Computed values

We ran GGA-PBEsol on TiWRu₆ (P4/mmm) and found that its bulk modulus B is 303 GPa.
When Hg₂Zn₃S₄Se (R3m) is calculated with Stillinger-Weber (force field), the bulk modulus B is 81 GPa.